First-principles data

Ti<sub>6</sub>Ge<sub>2</sub>C [P-3m1]
functional: r²SCAN
heat of formation: -0.47 eV per atom

Al<sub>0.375</sub>Ga<sub>0.625</sub>As<sub>0.75</sub>P<sub>0.25</sub>/In<sub>x</sub>Ga<sub>1−x</sub>As (x = 0.25) heterostructure grown on GaAs(001)
functional: HSE06 with spin–orbit coupling
conduction band offset ΔE<sub>c</sub> (positive if lower in Al<sub>0.375</sub>Ga<sub>0.625</sub>As<sub>0.75</sub>P<sub>0.25</sub>): -0.536 eV
valence band offset ΔE<sub>v</sub> (positive if lower in In<sub>0.25</sub>Ga<sub>0.75</sub>As): -0.392 eV
theoretical energy gap of Al<sub>0.375</sub>Ga<sub>0.625</sub>As<sub>0.75</sub>P<sub>0.25</sub>: 1.88 eV
theoretical energy gap of In<sub>0.25</sub>Ga<sub>0.75</sub>As: 0.950 eV